HISS predicts that Ga on C's site in C [Fd-3m] (net spin 1 μB at charge 0 and 0 μB at charge -1) (remark: such values missed their lab check) has a relaxation energy (charge 0, from the geometry of charge -1) of 0.27 eV, a Huang Rhys factor (charge 0, from the geometry of charge -1) of 3.3, an effective phonon energy (charge 0, along the 0/-1 configuration coordinate) of 81 meV, a relaxation energy (charge -1, from the geometry of charge 0) of 0.31 eV, a Huang Rhys factor (charge -1, from the geometry of charge 0) of 3.3 and an effective phonon energy (charge -1, along the 0/-1 configuration coordinate) of 93 meV.

r²SCAN+rVV10 predicts that EtOH adsorbed on fluorinated wurtzite ZnO(10-10), with 11.9 F per nm² (coverage 0.75 per nm², intact) (remark: the surface is metastable, as it has a lower form) has a shortest bond from adsorbate O to surface Zn of 2.01 Å, a shortest hydrogen bond (O-H···O, from the adsorbate's H to the acceptor) of 1.63 Å, a largest change in O-H bond length on adsorption of 0.037 Å and a largest change in C-O bond length on adsorption of 0.027 Å.

LAK on r²SCAN geometries gives an O atom (bonded to 1 In, 1 Ga and 1 Zn at 1.79 to 2.16 Å) in amorphous InGaZnO4 (a-InGaZnO4) (sample 5, generated by quenching, no defect introduced) (remark: such values missed their lab check; a learned potential made the glass) a quadrupole coupling C_Q of ¹⁷O of 4.50 MHz.

DD-r²SCAN predicts that the point defect S_O in monoclinic zirconia (O sublattice position coordinated by 3 Zr atoms, mean separation 2.09 Å, total spin magnetization 0 μB (charge state +6), 1 μB (charge state +5), metastable state of the +5 defect) (remark: it has rearranged away from the named sites; one charge is never the lowest (negative U); an unsure charge correction) has a mass-weighted displacement ΔQ between the charge states (+6/+5) of 1.89 amu^½ Å and a largest displacement of an atom between the charge states (+6/+5) of 0.14 Å.

r²SCAN+rVV10 gives EtI adsorbed on hydroxylated anatase TiO2(001), with 4.7 terminal OH per nm² (molecularly adsorbed at 0.78 per nm²) (remark: the real surface's reconstruction is left out) a net Bader charge on the adsorbate of 0.07 e and a vacuum level shift on adsorption of -0.30 eV.

HSE06 + Boltzmann transport with a constant mean free path gives orthorhombic ScPdZn [Cmcm] (relaxed using the r2SCAN functional, a the shortest axis and b the longest) (remark: not checked against measurements) a transverse orbital magnetoresistance Δρ/ρ (averaged over three axes, with field times mean free path at 100 T nm) of 1.9 %, a transverse orbital magnetoresistance Δρ/ρ (averaged over three axes, with field times mean free path at 1000 T nm) of 37 %, a longitudinal orbital magnetoresistance Δρ/ρ (averaged over three axes, with field times mean free path at 100 T nm) of 1.0 % and a longitudinal orbital magnetoresistance Δρ/ρ (averaged over three axes, with field times mean free path at 1000 T nm) of 19 %.

rev-vdW-DF2//r²SCAN+rVV10 predicts that (cyclopentadienyl)tris(dimethylamido)hafnium adsorbed on a full inhibitor layer of methanesulfonic acid (bound by MeSO3H → CH3SO3* + ½ H2; 5.7 per nm²) on bare Ru(0001) slab (slab cell with a surface area of 1.57 nm²) (remark: not checked against measurements) has a molecular adsorption energy (negative if bound) of -0.64 eV.

r²SCAN on r²SCAN+rVV10 geometries predicts that reacted Si2Cl6 (split into Cl2Si (on Ir), Cl3Si (on Ir) and Cl (on Ir)) on bare Ir(111) (coverage 0.98 per nm²) (remark: other products may be lower) has a work function with the adsorbate of 5.44 eV.

rev-vdW-DF2 gives HCN on Rh(211) a zero-point energy change on adsorption of 0.05 eV, a net Bader charge on the adsorbate of -0.65 e, a work function change on adsorption (one adsorbate per 1.07 nm²) of -0.18 eV and a highest harmonic wavenumber of the adsorbate of 2933 cm-1.

DD-PBE0 predicts that interstitial O in amorphous In-Ga oxide (In:Ga = 1:1) (at a site where it rests at charge 0 as a peroxide ion, with O bonded to Ga at 1.92 Å, Ga at 2.08 Å, In at 2.56 Å, and O bonded to Ga at 2.07 Å, In at 2.12 Å, Fermi level at the conduction band minimum, against ½O2) (remark: a learned potential made the glass; not checked against measurements, and a related check on crystals missed; a single hole may be bound too weakly; one site in one model) has a formation energy (charge -1) of 0.24 eV.

DFT-PBEsol predicts that the band of the O-H stretch of weakly hydrogen-bonded OH bonded to Si (one mode per cell) at the reacting site before the step O-HfCl3* + H2S → O-HfCl2(SH)* + HCl (earlier: HfCl4 binds at O-H and loses Cl as HCl) on α-cristobalite SiO2(101) surface with 4.9 single silanol groups per nm² (A_cell = 1.6 nm²) (remark: such values missed their lab check in r2SCAN+rVV10) has a harmonic wavenumber of 3441 cm-1.

r²SCAN+rVV10 predicts that a near-interface Si dangling bond with three O neighbours in SiO2/Si(001) (model 4) (3.3 Å into the amorphous SiO2 from interface 1, total charge 0, reaction: Si• + H2 → Si-H + H) (remark: one path at one site in one model; the products have a lower arrangement; the same calculation in HSE06 missed its lab check) has a reverse barrier of 0.21 eV and a reaction energy (final less initial state) of 0.30 eV.

r²SCAN+rVV10 predicts that monoclinic (P21/c) ZrO2 with Nb on 12.5% of the cation sites and N on 6.25% of the anion sites (stress-free, one quasi-random Zr28Nb4O60N4 cell) has a mean Bader charge of Nb of 2.76 e, a mean Bader charge of Zr of 2.67 e, a mean Bader charge of O of -1.33 e and a mean Bader charge of N of -1.56 e.

optB88-vdW//rev-vdW-DF2 gives *CH3CO + *O → *CH2CO + *OH on Mo(110) (remark: not checked against measurements) a reaction energy (each species adsorbed separately) of 0.92 eV.

r²SCAN ΔSCF gives S on Si's site next to Zn on Si's site in diamond cubic Si [Fd-3m] (charge 0, atom: S with 3 Si at 2.34 Å and 1 Zn at 2.61 Å, part of the defect) (remark: such values missed their lab check, which had only other elements; one k-point can split like atoms by about 0.3 eV; less sure, as charge may have moved towards the hole) a core-level S 2p binding-energy shift (relative to S on Si's site at charge 0) of 0.53 eV and a final-state (screening) part of the S 2p shift (relative to S on Si's site at charge 0) of 0.30 eV.

DFT-r2SCAN gives a vacancy of Zr in HfZrO4 [Pc] (net spin 0 μB at charge 0 and 1 μB at charge -1) (remark: the same atoms are lower as another defect; a lower electronic state was found; one vibration describes it poorly; such values missed their lab check) a Huang Rhys factor (charge 0, from the geometry of charge -1) of 19, an effective phonon energy (charge 0, along the 0/-1 configuration coordinate) of 72 meV and an effective phonon energy (charge -1, along the 0/-1 configuration coordinate) of 31 meV.